Q: What does rev-vdW-DF2 give for cyclo-CH2CH2CH2CHCHCH_ads at the Mo(110) surface?
A: The d(C_ads–Mo_surf), shortest is 2.15 Å, the d(H_ads–Mo_surf), shortest is 2.15 Å and the d_max(C-C) within the adsorbate is 1.54 Å.

Task: estimate the r2SCAN+rVV10 result for EtCOOH adsorbed on bare β-Mo2N(001) (0.69 intact molecules per nm²) (remark: the surface is metastable, as it has a lower form).
Answer: length of the shortest adsorbate-to-surface C-Mo bond 2.24 Å, length of the shortest adsorbate-to-surface O-Mo bond 2.02 Å, largest-magnitude change in C-O bond length on adsorption (signed) 0.193 Å, largest change in C–C bond distance upon adsorption 0.017 Å and largest-magnitude change in C-H bond length on adsorption (signed) 0.011 Å